Simulation summary

compound & space group & theory & remark & result \\
\hline
W$_6$Ge$_2$P & P$\bar{6}$2m & TPSS & doubtful: it includes the strain energy of another functional's geometry & enthalpy of formation 0.10 eV per atom \\
YAu$_2$Ge$_2$ & I4/mmm & HSE06 & without LO-TO splitting & highest Γ-point phonon frequency 289 1/cm \\